DFT results

formula & space group & case & theory & remark & result \\
\hline
cubic Ba₂ZrPbO₆ & Fm-3m & +1.5% biaxial strain parallel to (111) & r²SCAN & - & m_e* 0.37 m₀ \\
trigonal In₃SbBi₂ & P3m1 & - & GGA-PBEsol & - & volume per atom 36.5 Å^3/atom \\
SrCaSn2O6 & Pmma & Pmma order with 67% unlike pairs & LDA & - & harmonic mean of the directional hole effective masses 1.868 m₀; ω_max(Γ) of the simulation cell 748.9 1/cm; ΔE vs. Imm2 order 5.091 meV atom⁻¹ \\
monoclinic ordered CuIn₀.₅Al₀.₅O₂ & P2/m & - & r²SCAN & - & calculated band gap 1.41 eV \\
tetragonal CuGaO₂ & P4mm & - & LDA & - & density of states N(E) averaged over approximately E_F ± 0.2 eV 0.353 states/eV per atom; mean Fermi velocity ⟨v_F⟩ 5.214 10⁵ m/s \\
tetragonal KLaZr₂O₆ & I-42m & ε_biax = +2.4% in the (001) plane, all other strains zero & GGA-PBEsol & - & harmonic mean of the directional hole effective masses 1.348 m₀; average in-plane stress (tensile positive) 7.737 GPa \\
trigonal Ga₃Al₃As₂PSb₃ & P31m & ordering with P31m symmetry, 33% of pairs unlike & PET-OMat-S+D3(BJ) (machine-learned potential) & - & total energy minus that of the P31m configuration in which 67% of pairs are unlike 2.350 meV atom⁻¹ \\
PbSi2C2Sn & P3m1 & - & PET-OMat-S (machine-learned potential) & doubtful: it includes the strain energy of another functional's geometry & formation energy 0.08 eV/atom \\